First-principles data

HSE06 ΔSCF on r2SCAN geometries gives antisite Ga on the As sublattice next to a Be dopant on a Ga site in GaAs (charge -1, atom: As with 1 Be at 2.21 Å and 3 Ga at 2.46 to 2.47 Å, 2.2 Å from the defect) (remark: such values missed their lab check; one k-point can split like atoms by about 0.3 eV) an As 3d BE shift vs. pristine crystal of -0.28 eV.
HSE06 ΔSCF predicts that an As atom (bonded to 1 Si at 2.42 Å, 1 Ga at 2.48 Å and 1 In at 2.67 Å; bonded to the added Si; 0.5 Å into the In0.5Ga0.5As from the interface) at a Ga dangling bond (backed by three As) with Si in place of the Ga (charge +1; spin moment 1 μB; 1.0 Å into the In0.5Ga0.5As from the interface) in a stack of In0.5Ga0.5As(110) with an overlayer of Al2O3 (remark: atoms' shifts narrowly missed their lab check; one small model of the interface; the alloy is an ordered stand-in; the mean of any spin-split line) has a XPS binding-energy shift of As 3d from the same atom's defect-free value of 0.63 eV.
PBEsol ΔSCF on r2SCAN geometries gives an As-site vacancy next to a Be dopant on a Ga site in CuAu-I ordered InGaAs2 (P-4m2, tetragonal) (In and Ga in alternate (001) planes (the real alloy is mostly random), charge +2, atom: As with 1 Be at 2.21 Å, 1 Ga at 2.48 Å and 2 In at 2.62 Å, 2.2 Å from the defect) (remark: such values missed their lab check; one k-point can split like atoms by about 0.3 eV) an As 3d BE shift vs. pristine crystal of 0.19 eV.